[r²SCAN] U₁₁C₄S₄ in C2/m: density = 13.32 g/cm³, energy above competing phases = 48 meV/atom, cohesive energy = 6.19 eV/atom, states at Fermi level = 1.07 per eV per atom
[r²SCAN] Ba₂CaAl₃Ge₃ in P-31m: volume = 26.7 Å³/atom
[HSE06] Li₃Zn₂PN₄ in I-42m: calculated least direct gap = 4.39 eV
[r²SCAN] Nb₂BN in Cmcm: shear modulus = 187 GPa, Young's modulus = 465 GPa
[PBE] DyPdCd in P-62m: volume = 21.9 Å³/atom
[r2SCAN+U] AgNi(SO₄)₂ in P-1: largest atomic moment = 1.72 μB, magnetisation = 0.08 T
[r2SCAN+rVV10] CsGaF3 in Fm-3m: volume = 17.5 Å³/atom
[r²SCAN] Ti2MnCo2Sb3 in P31: largest atomic moment = 4.02 μB, magnetisation = 0.32 T, size of the spin polarisation at Fermi level = 88 %, lead of parallel spins over the best other order = 5.6 meV per magnetic atom
[r²SCAN] ZrFeNi₄ in F-43m: volume = 12.5 Å³/atom
[HSEsol] K₁₀Pd₅Cl₂₄ in P4mm: calculated least direct gap = 1.74 eV, density = 2.76 g/cm³, energy above competing phases = 7 meV/atom
[r2SCAN+rVV10] CsBiP₂S₆ in P2₁: volume = 26.3 Å³/atom
[r2SCAN+U] CoFe₂O₂F₄ in P2₁: net moment = 0.00 μB/atom